Calculated properties

[PBEsol+DMFT] Co3 Ru1 (P-3m1): largest persistent d-electron local moment in the paramagnet = 0.822 Bohr magnetons, largest instantaneous d-shell magnetic moment = 1.645 Bohr magnetons, quasiparticle mass enhancement = 2.188
[PBEsol+DMFT] delafossite PdCoO2, Be substitutional on Co, 1 in 7: largest persistent d-electron local moment in the paramagnet = 0.166 Bohr magnetons, largest instantaneous d-shell magnetic moment = 1.106 Bohr magnetons
[PBEsol+DMFT] orthorhombic LaTiO3 (Pnma), H substituting for O (4-fold site), 1 in 24: largest persistent d-electron local moment in the paramagnet = 0.527 Bohr magnetons, largest instantaneous d-shell magnetic moment = 1.452 Bohr magnetons
[PBEsol+DMFT] Ti2MnPt2PdAl2 (P-4m2): largest persistent d-electron local moment in the paramagnet = 0.510 Bohr magnetons, largest instantaneous d-shell magnetic moment = 1.956 Bohr magnetons
[PBEsol+DMFT] Al5 Co1 Ni2 Ru2 (P4/mmm), Ir substitutional on Ru, 1 in 8: largest persistent d-electron local moment in the paramagnet = 0.289 Bohr magnetons, largest instantaneous d-shell magnetic moment = 1.365 Bohr magnetons
[PBEsol+DMFT] FeCN2 (iron cyanamide) (P6_3/mmc), (11-20) surface plane, 6.1 Å film (remark: not the ground state): largest persistent d-electron local moment in the paramagnet = 3.617 Bohr magnetons, largest instantaneous d-shell magnetic moment = 3.674 Bohr magnetons
[PBEsol+DMFT] Mo1 Nb1 (Fd-3m): largest persistent d-electron local moment in the paramagnet = 0.088 Bohr magnetons, largest instantaneous d-shell magnetic moment = 1.765 Bohr magnetons, quasiparticle mass enhancement = 1.096
[PBEsol+DMFT] Pt3Cu, (110) film, about 10 Å thick ({100} on the underlying cubic axes), with Ni for the outermost Pt: largest persistent d-electron local moment in the paramagnet = 0.932 Bohr magnetons, largest instantaneous d-shell magnetic moment = 1.049 Bohr magnetons
[PBEsol+DMFT] Zr2Ti2Al3 (Cmmm): largest persistent d-electron local moment in the paramagnet = 0.227 Bohr magnetons, largest instantaneous d-shell magnetic moment = 1.643 Bohr magnetons, quasiparticle mass enhancement = 1.161
[PBEsol+DMFT] La2 Ni1 O6 Ti1 (R-3), (11-20) surface plane, 11.1 Å film (remark: not the ground state): largest persistent d-electron local moment in the paramagnet = 1.850 Bohr magnetons, largest instantaneous d-shell magnetic moment = 1.898 Bohr magnetons
[PBEsol+DMFT] Mn2Ir2Co2GaSi (P-4m2): largest persistent d-electron local moment in the paramagnet = 3.626 Bohr magnetons, largest instantaneous d-shell magnetic moment = 3.776 Bohr magnetons
[PBEsol+DMFT] zinc-blende indium monophosphide, Ni substitutional on In, 1 in 16: largest persistent d-electron local moment in the paramagnet = 0.298 Bohr magnetons, largest instantaneous d-shell magnetic moment = 1.014 Bohr magnetons